DFT results

With r2SCAN, we obtain for LuHI2 in R3m, rhombohedral (temperature: 300, doping: 19) a conductivity mass of electrons (n = 10¹⁹ cm⁻³, T = 300 K) of 0.74 m_0, a Nv*K* for 10¹⁹ electrons/cm³ at T = 300 K of 7.5, a maximum n-type power factor along the best axis at 300 K (τ = 10 fs) of 38.8 μW/(cm K²), a hole conductivity effective mass at 300 K and a carrier concentration of 10¹⁹ cm⁻³ of 1.02 m_0, a Nv*K* for 10¹⁹ holes/cm³ at T = 300 K of 1.4 and a peak thermoelectric power factor (PF) for holes along the most favourable axis at 300 K with a constant relaxation time of 10 fs of 5.7 μW/(cm K²).

Calculations on ZnGaBS4 in I-4 (temperature: 300, doping: 19) with r2SCAN yield a conductivity mass of electrons (n = 10¹⁹ cm⁻³, T = 300 K) of 0.30 m_0, a Nv*K* for 10¹⁹ electrons/cm³ at T = 300 K of 1.5, a maximum n-type power factor along the best axis at 300 K (τ = 10 fs) of 6.5 μW/(cm K²), a hole conductivity effective mass at 300 K and a carrier concentration of 10¹⁹ cm⁻³ of 1.34 m_0, a Nv*K* for 10¹⁹ holes/cm³ at T = 300 K of 5.4 and a peak thermoelectric power factor (PF) for holes along the most favourable axis at 300 K with a constant relaxation time of 10 fs of 28.7 μW/(cm K²).